GeSi4C4Sn in Cm, Ga substituting for Ge, 1 in 5
functional: r²SCAN
unit cell dimension a: 5.575 Å
b lattice parameter: 17.85 Å
lattice parameter c: 3.107 Å
mean distance between the dopant and its 4 nearest neighbours: 2.527 Å
relative change in mean atomic volume: -0.057 %

YRh₂GaSi(100) surface in P4/nmm, film thickness 8.1 Å
functional: r²SCAN
⟨dNN⟩: 2.500 Å
slab thickness between the outermost nuclei: 6.334 Å
separation of the closest pair of atoms: 2.315 Å

Mg₂YBiO₆ in R3, neutral Y vacancy defect, periodic cell with 40 atoms
functional: LDA
net spin magnetic moment per cell: 3 Bohr magnetons
largest local magnetic moment (spin contribution): 0.703 Bohr magnetons

BaAgI₃ in C2/m
functional: r²SCAN
heat of formation: -1.5 eV per atom